Simulation summary

GaAl3N2As2 in P3m1 by PBEsol -> density of states within about 0.4 eV of the Fermi level 0.132 states/eV per atom
lead hafnium oxide in P-1, N incorporated on the O sublattice (next to 3 Hf), sublattice concentration 1/18 by r2SCAN+rVV10 -> substitution energy 5.07 eV